With r²SCAN on r²SCAN+rVV10 geometries, we obtain for Zr_Ti substitutional defect at the 180° DW on (100) in tetragonal BaTiO₃ (with a and b clamped to SrTiO3, charge 0, defect at (0.5, 0.5, 0.5) of the non-polar parent's cell, one defect per 65 Å² of wall) (remark: not checked against measurements) an E_bind (defect–wall, positive when attractive) of 0.027 eV and a defect energy offset between the two domains, magnitude of 0.000 eV.
Calculations on Hf-site Zr at the (011) head-to-tail 90° domain boundary in ferroelectric Pca21 HfO₂ (a twin that exchanges b and c, by the operation (a,c,b), charge 0, defect at (0, 0, 0) of the non-polar parent's cell, one defect per 74 Å² of wall) with PBEsol on r²SCAN+rVV10 geometries (remark: not checked against measurements) yield an E_bind (defect–wall, positive when attractive) of 0.001 eV and a defect energy offset between the two domains, magnitude of 0.001 eV.
With r²SCAN+rVV10, we obtain for Y impurity replacing Hf at the 180° DW on (010) in the polar o-phase (Pca2_1) of HfO₂ (with the tetragonal pattern reversed and the polar layers in register, which is locally Pbca, charge -1, defect at (0, 0, 0) of the non-polar parent's cell, one defect per 53 Å² of wall) (remark: not checked against measurements; uncorrected for its images' field, which can attract the wall) an E_bind (defect–wall, positive when attractive) of 0.042 eV and a defect energy offset between the two domains, magnitude of 0.001 eV.
With PBEsol on r²SCAN+rVV10 geometries, we obtain for Fe in place of Ti paired with a vacancy of O at the head-to-tail 90° domain wall on (101) in tetragonal PbTiO3 (charge +1, defect at (0.5, 0.5, 0.5) and (0.5, 0, 0.5) of the non-polar parent's cell, one defect per 89 Å² of wall) (remark: not checked against measurements; the periodic cell distorts the wall's potential step; uncorrected for its images' field, which can attract the wall) an E_bind (defect–wall, positive when attractive) of 0.257 eV and a defect energy offset between the two domains, magnitude of 0.007 eV.
Calculations on boron substituting for aluminum at the 180-degree domain wall on (101̄0) in wurtzite AlN (the zigzag inversion boundary IDB*, at +4% biaxial strain across the polar axis, charge 0, one defect per 94 Å² of wall) with r²SCAN on r²SCAN+rVV10 geometries (remark: not checked against measurements) yield an E_bind (defect–wall, positive when attractive) of 0.057 eV and a defect energy offset between the two domains, magnitude of 0.000 eV.
With HSE06 on r²SCAN+rVV10 geometries, we obtain for Si impurity replacing Hf at the 180° DW on (010) in the polar o-phase (Pca2_1) of HfO₂ (with the tetragonal pattern reversed and the polar layers in register, which is locally Pbca, charge 0, defect at (0, 0, 0) of the non-polar parent's cell, one defect per 53 Å² of wall) (remark: not checked against measurements) an E_bind (defect–wall, positive when attractive) of 0.007 eV and a defect energy offset between the two domains, magnitude of 0.001 eV.
Calculations on W impurity replacing Hf at the 180° DW on (100) in the polar o-phase (Pca2_1) of Hf₀.₅Zr₀.₅O₂ (with the tetragonal pattern reversed and the polar layers in register, cations ordered in planes that alternate along c, charge +2, defect at (0, 0, 0) of the non-polar parent's cell, one defect per 51 Å² of wall) with LDA on r²SCAN+rVV10 geometries (remark: not checked against measurements; uncorrected for its images' field, which can attract the wall) yield an E_bind (defect–wall, positive when attractive) of 0.171 eV and a defect energy offset between the two domains, magnitude of 0.006 eV.
Calculations on cerium substituting for aluminum at the 180-degree domain wall on (101̄0) in wurtzite AlN (the zigzag inversion boundary IDB*, charge +1, one defect per 93 Å² of wall) with LDA on r²SCAN+rVV10 geometries (remark: not checked against measurements; uncorrected for its images' field, which can attract the wall) yield an E_bind (defect–wall, positive when attractive) of 0.112 eV and a defect energy offset between the two domains, magnitude of 0.000 eV.
With PBEsol on r²SCAN+rVV10 geometries, we obtain for a vacancy of O at the 180° domain wall on (11-20) in R3c LiNbO3 (the Y wall, charge +2, defect at (0.625, 0.875, 0.25) of the non-polar parent's rhombohedral cell, one defect per 82 Å² of wall) (remark: not checked against measurements; uncorrected for its images' field, which can attract the wall) an E_bind (defect–wall, positive when attractive) of 0.147 eV and a defect energy offset between the two domains, magnitude of 0.023 eV.
Calculations on chromium substituting for aluminum at the 180-degree domain wall on (101̄0) in wurtzite AlN (the zigzag inversion boundary IDB*, charge 0, one defect per 93 Å² of wall) with LDA on r²SCAN+rVV10 geometries (remark: not checked against measurements; one structure has almost no gap) yield an E_bind (defect–wall, positive when attractive) of 0.253 eV and a defect energy offset between the two domains, magnitude of 0.000 eV.
Calculations on Mg_Ti substitutional defect at the 180° DW on (100) in tetragonal PbTiO₃ (with a and b clamped to SrTiO3, charge -2, defect at (0.5, 0.5, 0.5) of the non-polar parent's cell, one defect per 65 Å² of wall) with PBEsol on r²SCAN+rVV10 geometries (remark: not checked against measurements; uncorrected for its images' field, which can attract the wall) yield an E_bind (defect–wall, positive when attractive) of 0.171 eV and a defect energy offset between the two domains, magnitude of 0.000 eV.
Calculations on Al impurity replacing Zr at the 180° DW on (100) in the polar o-phase (Pca2_1) of ZrO₂ (with the tetragonal pattern reversed and the polar layers in register, charge -1, defect at (0, 0, 0) of the non-polar parent's cell, one defect per 51 Å² of wall) with HSE06 on r²SCAN+rVV10 geometries (remark: not checked against measurements; the wall slides freely from some places; the wall is held partway through a step, so it depends on the defects' spacing; uncorrected for its images' field, which can attract the wall) yield an E_bind (defect–wall, positive when attractive) of 0.219 eV.